DFT results

ωB97M-V//ωB97X-D3(BJ) run on dipolar dissociation (DD) channel e⁻ + RhOF₂ → O⁻ + [RhF₂]⁺ + e⁻ (gas phase) (remark: not checked against measurements; unsure, as CCSD(T) disagrees) finished: thermochemical threshold energy at 0 K = 12.10 eV
r2SCAN-D4/SMD//B3LYP-D4 with no outer waters run on the aqueous conversion of [Mn(NH3)(OH)(H2O)4]⁺ (octahedral, sextet) to [Mn(NH3)(OH)(H2O)3]⁺ (trigonal bipyramidal, sextet), balanced by liquid water (remark: not checked against measurements) finished: standard Gibbs energy change at 25 °C = 2.2 kJ/mol